Task: estimate the scalar-relativistic r2SCAN result for a neutral Al atom interacting with a neutral Ir atom in vacuum (lowest electronic state found).
Answer: energy of the highest occupied orbital at an internuclear distance of 1.2 Å -4.48 eV, energy of the highest occupied orbital at an internuclear distance of 1.3 Å -4.70 eV, energy of the highest occupied orbital at an internuclear distance of 1.4 Å -4.40 eV, energy of the highest occupied orbital at an internuclear distance of 1.5 Å -3.95 eV, energy of the highest occupied orbital at an internuclear distance of 1.6 Å -4.71 eV and energy of the highest occupied orbital at an internuclear distance of 1.8 Å -5.03 eV

Task: estimate the RPBE result for cubic Ag in #225 (in shear on (001) along [100], other stresses relaxed).
Answer: true stress in shear at 1.4% strain 0.47 GPa, true stress in shear at 3.5% strain 1.16 GPa, true stress in shear at 7% strain 2.08 GPa, true stress in shear at 8.8% strain 2.34 GPa, true stress in shear at 10.5% strain 2.47 GPa and true stress in shear at 12.2% strain 2.41 GPa

Task: estimate the PBE0-D3(BJ)//ωB97X-D3(BJ) result for the gas-phase electron-impact dissociative ionization e + RuI(CO)<sub>3</sub> → Ru(CO)<sub>3</sub>⁺ + I + 2e (remark: not checked against measurements).
Answer: thermochemical reaction threshold ΔE(0 K) 10.04 eV

Q: What does ωB97M-V//PBE0-D3(BJ) give for the gas-phase reaction SiMe3(NMe2) → SiHMe3 + MeN=CH2 (remark: not checked against measurements)?
A: The Δ‡H at 298 K (one step) is 338.9 kJ mol⁻¹, the single-step barrier height in Gibbs free energy at 298 K and 1 bar is 342 kJ mol⁻¹, the single-step barrier height in Gibbs free energy at 500 K and 1 bar is 343 kJ mol⁻¹ and the single-step barrier height in Gibbs free energy at 700 K and 1 bar is 345 kJ mol⁻¹.